## BaLaAl2Si2 (P6mm), 1 + 1 superlattice
PET-OMAD-S (machine-learned potential) results
formation energy per atom: -0.38 eV atom⁻¹

## Cd₂ClP, free-standing 2D crystal, two layers, turned 180°, Cd over Cd
DFT-HSE06 results
remark: doubtful
VBM depth below vacuum: 4.81 eV

## tetragonal ordered Mg₀.₅Zn₀.₅O (P-4m2), 4 + 4 superlattice
DFT-PBEsol results
volume per atom: 11.9 Å3/atom

## monoclinic S₆SeSn₄Te (C2), 1 + 1 superlattice
GLLB-SC results
remark: doubtful
hole effective mass mh* harmonically averaged over directions: 1.204 m₀

## tetragonal Fe₄Ni₂PdPt (P4/mmm), 2 + 2 superlattice
DFT-PBEsol results
formation energy per atom: -0.10 eV atom⁻¹

## trigonal FeMnPb₄Se₄Te₂ (P3m1), 1 + 1 superlattice
DFT-HSE06 results
total magnetic moment per atom: 0.74 μB per atom

## smithsonite (zinc carbonate) (R-3c)
DFT-PBE results
electron band mass: 0.69 m₀

## Bi2Te3, sheet, two layers, turned 180°, Te over Te
RPBE+D3 results
calculated energy band gap: 0.87 eV